According to rev-vdW-DF2//PBE0-D3(BJ), the gas-phase reaction Ru2F10 → 2 RuF5 (remark: not checked against measurements; a ground state's spin is unsure) has a 298 K dissociation enthalpy of 171.6 kJ mol⁻¹.
At the ωB97M(2)//PBE0-D3(BJ) level, the gas-phase reaction [Mg(NiPr2)2]2 → 2 Mg(NiPr2)2 (remark: not checked against measurements) shows a heat of dissociation at 298 K of 176.6 kJ mol⁻¹.